DFT results

Compound & Space group & Case & Method & Remark & Mode-averaged phonon-defect scattering rate at 0.5 THz with only the interatomic force constants (IFCs) perturbed [ns⁻¹] & Mode-averaged phonon-defect scattering rate at 1 THz with only the interatomic force constants (IFCs) perturbed [ns⁻¹] & Mode-averaged phonon-defect scattering rate at 1.5 THz with only the interatomic force constants (IFCs) perturbed [ns⁻¹] & Mode-averaged phonon-defect scattering rate at 2 THz with only the interatomic force constants (IFCs) perturbed [ns⁻¹] & Mode-averaged phonon-defect scattering rate at 3 THz with only the interatomic force constants (IFCs) perturbed [ns⁻¹] & Mode-averaged phonon-defect scattering rate at 4 THz with only the interatomic force constants (IFCs) perturbed [ns⁻¹] \\
\hline
indium gallium zinc oxide & R3m, No. 160 & Ta-on-Ga substitution (Ta_Ga), ordered host, 1×10²⁰ defects per cm³ in charge state +2, excluding free-carrier scattering & HSE06 (partly with r²SCAN force constants) + T-matrix and Boltzmann transport & the same calculation in r2SCAN missed its lab check on dopants that give free carriers; the defect's scattering is probably a little low; the real, disordered material conducts heat much less well & 0.010 & 0.14 & 0.69 & 2.3 & 40 & 49 \\